Task: estimate the DFT-r2SCAN result for boron diffusing interstitially in TiSi2 in Cmcm, orthorhombic (B replacing Si by kick-out, maximum-energy transition state for long-range migration in all three dimensions, coordination of B: 3 Si + 1 Ti, host Si shifted off lattice sites).
Answer: shortest B-Si interatomic distance 1.84 Å, shortest B-Ti interatomic distance 2.08 Å, distance from B to the nearest ideal Si lattice site (vacant) 0.80 Å and jump length of B 3.29 Å